First-principles data

[r2SCAN] GdY2Mg3Ru2Pt (Amm2, No. 38), Ru-99 Mossbauer data: Ru isomer shift δ (vs. Ru metal) = 0.10 mm/s, quadrupole coupling eQV_zz at the Ru site = 0.22 mm/s, Ru-site V_zz = 2.87 ×10²¹ V/m², ruthenium electric field gradient (EFG) asymmetry parameter = 0.30